Simulation summary

Y₆Cu₄AgAu (I4/mmm, No. 139) by r2SCAN -> crystal density 6.983 g/cm^3, mean nearest-neighbor separation 3.015 Å, unit-cell parameter a 4.969 Å, cell parameter along the c axis 21.04 Å, Au–neighbour distance averaged over the 8 closest atoms 3.097 Å, Ag–neighbour distance averaged over the 8 closest atoms 3.097 Å
Si₂CSn (Ama2, No. 40) by r2SCAN -> crystal density 4.498 g/cm^3, mean nearest-neighbor separation 1.988 Å, unit-cell parameter a 3.183 Å, b lattice parameter 11.11 Å, cell parameter along the c axis 7.808 Å, C–neighbour distance averaged over the 4 closest atoms 1.988 Å
Te₆As₇P (Pm, No. 6) by rev-vdW-DF2 -> crystal density 6.133 g/cm^3, mean nearest-neighbor separation 2.739 Å, unit-cell parameter a 6.922 Å, b lattice parameter 4.009 Å, cell parameter along the c axis 13.10 Å, cell angle beta (conventional cell) 100.4 degrees
MgGaVS3Se (Cm) by r2SCAN -> crystal density 3.243 g/cm^3, mean nearest-neighbor separation 2.318 Å, unit-cell parameter a 10.88 Å, b lattice parameter 7.760 Å, cell parameter along the c axis 7.762 Å, cell angle beta (conventional cell) 90.66 degrees